Computed values

Compound & Symmetry & System & Theory & Remark & Largest atomic spin magnetic moment [μB] \\
\hline
RbVBr$_3$ & P6$_3$/mmc, no. 194 & (10$\bar{1}$0) slab, t$_{film}$ = 19.0 Å & HSEsol & - & 2.673 \\
copper germanate (CuGeO$_3$) & - & nanosheet & r²SCAN & - & 0.688 \\
La$_2$MnNiO$_6$ & P2$_1$/c, no. 14 & (010) slab, t$_{film}$ = 10.8 Å & r²SCAN & - & 2.746 \\
ScCr$_2$Ga$_4$ & I4/mmm, no. 139 & (101) slab, t$_{film}$ = 11.8 Å & r²SCAN & doubtful: the cells may be in different spin or electronic states, so their differences needn't come from the stated change & 3.478 \\